Within PBEsol, ZrIn2Br6 in R-3, rhombohedral (remark: doubtful: it includes the strain energy of another functional's geometry) is found to have an E_form of -1.22 eV atom⁻¹.